Simulation summary

r²SCAN0 predicts that CrMgO₄ (I-4, #82) has a calculated VBM–CBM gap of 5.5 eV.
HSE06 gives Cu₈Mo₃O₂₀S (Pm, #6) a calculated VBM–CBM gap of 3.2 eV.
optB86b-vdW gives SbSe₂ (C2/m, #12) a crystal density of 5.72 g/cm³ and a formation energy with respect to competing phases of 0 meV/atom.
r2SCAN gives the (010) surface plane of CaO₄Ta₂ (Pmm2, #25) a surface energy per unit area of 1.3 J/m².
r2SCAN gives O₆PbZr₂ (P2₁/c, #14) a mean atomic volume of 12 Å^3/atom.
r2SCAN predicts that the (101) surface plane of AlB₈Li (Pmn2₁, #31) has a surface energy per unit area of 2.3 J/m².
r²SCAN+rVV10 gives Mn₂PSiTa₂ (Pmc2₁, #26) a formation enthalpy of -0.7 eV atom⁻¹.
r2SCAN gives Bi₂Pd₁₅Y₃ (P4/mmm, #123) a crystal density of 11.02 g/cm³, a formation energy with respect to competing phases of 7 meV/atom, an atomization energy per atom of 4.54 eV atom⁻¹ and a DOS(EF) of 0.34 per eV per atom.
r²SCAN+rVV10 gives La₄RhTe₃ (P2/c, #13) (remark: the magnetic order is undecided) a largest local moment of 0.08 μB, a volume magnetization μ0M of 0.04 T, a Fermi-level spin polarization magnitude of 39 % and an energy of the lowest non-ferromagnetic order relative to the ferromagnetic state of 4 meV per magnetic atom.
r2SCAN predicts that InAlO3 (R3m) has a bulk modulus B0 of 207 GPa.
PBEsol predicts that the (001) surface of ReCoB4 (Pmma) (no spin) has a surface energy per unit area of 2.3 J/m².
r2SCAN predicts that the (11-23) surface plane of FeTcTi₂ (R-3m, #166) has a surface energy per unit area of 2.7 J/m².